With r2SCAN, we obtain for Sr2Pt3AuSi4 (P-4m2) a formation enthalpy of -0.86 eV/atom.
With r²SCAN+rVV10, we obtain for Rb3AgU2Se6 (C2/m) a formation enthalpy of -1.38 eV/atom.
Calculations on monoclinic K2SiSeS2 (C2/m, monoclinic) with r²SCAN+rVV10 yield a formation enthalpy of -1.25 eV/atom.
With r²SCAN+rVV10, we obtain for monoclinic C14H8N2 (P21/c, monoclinic) a formation enthalpy of 0.10 eV/atom.
Calculations on orthorhombic MnPd6In5 (Cmmm, orthorhombic) with r2SCAN yield a formation enthalpy of -0.56 eV/atom.
With r²SCAN+rVV10, we obtain for C2H4CdN8O2 (P-1) a formation enthalpy of -0.23 eV/atom.
Calculations on rhombohedral Ti3Nb3Pt2 (R32, rhombohedral) with r2SCAN yield a formation enthalpy of -0.62 eV/atom.
With r2SCAN, we obtain for tetragonal ScMnFeB2 (I-4m2, tetragonal) a formation enthalpy of -0.48 eV/atom.
With r2SCAN, we obtain for tetragonal MoCrGa (I4mm, tetragonal) a formation enthalpy of 0.00 eV/atom.
With r2SCAN, we obtain for monoclinic Zr3Pd4Zn2 (C2/m, monoclinic) a formation enthalpy of -0.60 eV/atom.
With r2SCAN, we obtain for Cu10Mn2Sb4S13 (I-42m) a formation enthalpy of -0.38 eV/atom.
With r2SCAN, we obtain for tetragonal SrCu9Si2 (I41/amd, tetragonal) a formation enthalpy of -0.13 eV/atom.
With r²SCAN+rVV10, we obtain for monoclinic RbK2Tl3Br6 (C2/m, monoclinic) a formation enthalpy of -1.45 eV/atom.
With r²SCAN+rVV10, we obtain for hexagonal Cs6K3AlSb4 (P63/mmc, hexagonal) a formation enthalpy of -0.64 eV/atom.
Calculations on orthorhombic PtAu2Bi4 (Cmmm, orthorhombic) with r²SCAN+rVV10 yield a formation enthalpy of -0.01 eV/atom.
Calculations on cubic Ca12MgZn6 (Im-3, cubic) with r2SCAN yield a formation enthalpy of -0.15 eV/atom.
Calculations on Ca2AgAu4Zn3 (P-4m2) with r2SCAN yield a formation enthalpy of -0.48 eV/atom.
With r2SCAN, we obtain for K4PaO5 (P-1) a formation enthalpy of -2.34 eV/atom.
With r2SCAN, we obtain for orthorhombic BaLu2O4 (Cmcm, orthorhombic) a formation enthalpy of -3.53 eV/atom.
With r2SCAN, we obtain for Zr2PtSi (Amm2) a formation enthalpy of -1.02 eV/atom.
With r2SCAN, we obtain for B2 ScCu a formation enthalpy of -0.27 eV/atom.
With r²SCAN+U+rVV10, we obtain for trigonal Ni3O(OH)4 (P-3m1, trigonal) a formation enthalpy of -1.16 eV/atom.
Calculations on cubic PdAgAu2 (Fm-3m, cubic) with r2SCAN yield a formation enthalpy of -0.09 eV/atom.
With r²SCAN+rVV10, we obtain for triclinic C20H12N2O4Pb (P-1, triclinic) a formation enthalpy of -0.21 eV/atom.